According to ωB97X-D3(BJ), the transition state of the gas-phase protolysis IrF6 + HCl → IrClF5 + HF (quartet path, step 2 of 2) has a modulus of the imaginary frequency ω‡ of 144 cm⁻¹, a q_Hirshfeld (first reactant fragment) of -0.25 e and a sum of atomic spin populations over the first reactant of 2.08. According to ωB97X-D3(BJ), the transition state of the gas-phase oxidative addition Ru(C2H5)Cp(CO) + HI → RuH(C2H5)CpI(CO) (singlet path) has a modulus of the imaginary frequency ω‡ of 719 cm⁻¹ and a q_Hirshfeld (first reactant fragment) of -0.17 e. At the ωB97X-D3(BJ) level, the transition state of the gas-phase reaction HfCp2Cl2 + SiH3OH → Hf(OSiH3)CpCl2 + CpH (singlet path; second reactant: a molecular model of a lone silanol, in its smallest model; surface modeled: silica) shows a modulus of the imaginary frequency ω‡ of 1186 cm⁻¹ and a q_Hirshfeld (first reactant fragment) of 0.09 e. According to ωB97X-D3(BJ), the transition state of the gas-phase reaction Al(CH3)3 + SiH(OSiH3)3 → AlH(CH3)2 + Si(CH3)(OSiH3)3 (singlet path; second reactant: a molecular model of a hydride; surface modeled: silica) has a modulus of the imaginary frequency ω‡ of 116 cm⁻¹, a bond length d_Al–Si of the additional bond between the two reacting species of 2.61 angstrom, a Mayer bond order of the extra aluminum–silicon bond connecting the two reactant fragments of 0.29 and a q_Hirshfeld (first reactant fragment) of 0.13 e. At the ωB97X-D3(BJ) level, the transition state of the gas-phase ligand exchange Mo(N(CH3)2)4 + BH3 → MoH(N(CH3)2)3 + BH2N(CH3)2 (step 2 of 2 on the singlet surface) shows a modulus of the imaginary frequency ω‡ of 58 cm⁻¹ and a q_Hirshfeld (first reactant fragment) of 0.22 e. At the ωB97X-D3(BJ) level, the gas-phase ligand-exchange TS for SiBr₄ + BH₃ → SiHBr₃ + BH₂Br (on the singlet potential energy surface) shows a modulus of the imaginary frequency ω‡ of 95 cm⁻¹, a bond length d_Si–B of the additional bond between the two reacting species of 2.35 angstrom, a Mayer bond order of the extra silicon–boron bond connecting the two reactant fragments of 0.24 and a q_Hirshfeld (first reactant fragment) of 0.13 e. At the ωB97X-D3(BJ) level, the transition state of the gas-phase reaction Si(CH3)2(N(CH3)2)2 + Si(NH2)(OSiH3)3 → Si(CH3)2(N(CH3)2)(NHSi(OSiH3)3) + HN(CH3)2 (singlet path; second reactant: a molecular model of an amino group on oxide; surface modeled: silicon oxynitride) shows a modulus of the imaginary frequency ω‡ of 115 cm⁻¹ and a q_Hirshfeld (first reactant fragment) of 0.36 e. According to ωB97X-D3(BJ), the transition state of the gas-phase ligand exchange Pt(acac)2 + Si2H6 → PtH(acac) + CH3C(O)CHC(CH3)OSiH2SiH3 (singlet path, step 1 of 2; acac: acetylacetonate) has a modulus of the imaginary frequency ω‡ of 258 cm⁻¹, a bond length d_Pt–Si of the additional bond between the two reacting species of 2.68 angstrom, a Mayer bond order of the extra platinum–silicon bond connecting the two reactant fragments of 0.25 and a q_Hirshfeld (first reactant fragment) of 0.10 e. At the ωB97X-D3(BJ) level, the transition state of the gas-phase addition MoO2Br2 + SiH4 → MoO(SiH3)(OH)Br2 (singlet path) shows a modulus of the imaginary frequency ω‡ of 1491 cm⁻¹, a bond length d_Mo–H of the additional bond between the two reacting species of 1.84 angstrom, a Mayer bond order of the extra molybdenum–hydrogen bond connecting the two reactant fragments of 0.25 and a q_Hirshfeld (first reactant fragment) of -0.12 e. According to ωB97X-D3(BJ), the transition state of the gas-phase abstraction reaction between ZrF₄ and SiH₃ to give ZrF₃ and SiH₃F (via the spin-doublet route) has a modulus of the imaginary frequency ω‡ of 160 cm⁻¹, a bond length d_Zr–Si of the additional bond between the two reacting species of 2.84 angstrom, a Mayer bond order of the extra zirconium–silicon bond connecting the two reactant fragments of 0.53, a q_Hirshfeld (first reactant fragment) of -0.11 e and a sum of atomic spin populations over the first reactant of 0.54. According to ωB97X-D3(BJ), the first-order saddle point along the gas-phase silylation pathway from AlH(CH₃)₂ + SiH₄ to AlH(SiH₃)(CH₃) + CH₄ (on the singlet potential energy surface) has a modulus of the imaginary frequency ω‡ of 1395 cm⁻¹, a bond length d_Al–H of the additional bond between the two reacting species of 1.66 angstrom, a Mayer bond order of the extra aluminum–hydrogen bond connecting the two reactant fragments of 0.29 and a q_Hirshfeld (first reactant fragment) of 0.02 e. At the ωB97X-D3(BJ) level, the activated complex in the gas-phase addition reaction between MoO₂F₂ and H₂ that gives MoH(O)(OH)F₂ (on the singlet potential energy surface) shows a modulus of the imaginary frequency ω‡ of 1666 cm⁻¹, a bond length d_Mo–H of the additional bond between the two reacting species of 1.87 angstrom, a Mayer bond order of the extra molybdenum–hydrogen bond connecting the two reactant fragments of 0.25 and a q_Hirshfeld (first reactant fragment) of -0.06 e.